compound  symmetry  method  least direct gap by evGW0 [eV]
Ba1 N2 Ti1  P4/nmm  evGW0 from r2SCAN  2.13